Computed values

TiNi2 [Cmcm], +2% uniaxial strain parallel to [010] by DFT-r2SCAN → energy relative to the unstrained cell 2.219 meV/atom, uniaxial stress, positive in tension 3.035 GPa
TaVPt6 [Cmmm] by DFT-PBEsol → net magnetic moment 0.08 μB/atom
CoZn3Te4 [P-42m] by DFT-r2SCAN → formation energy -0.42 eV/atom
Sc3Ag2Zn [P4/mmm] by DFT-HSE06 → elastic constant C33 112.0 GPa, elastic constant C44 58.26 GPa, Poisson's ratio (Hill average) 0.278, longitudinal speed of sound in a polycrystal 4.888 km/s, transverse speed of sound in a polycrystal 2.709 km/s, elastic Debye temperature 332.2 K